## BiCuO<sub>2</sub> (P2<sub>1</sub>/m)
r²SCAN results
remark: doubtful
density ρ: 7.816 g/cm³
d<sub>min</sub>(Bi–any atom): 2.165 Å

## NbS<sub>8</sub>SnTi<sub>2</sub> (P2/m)
BEEF-vdW results
ΔH<sub>f</sub>: -1.01 eV/atom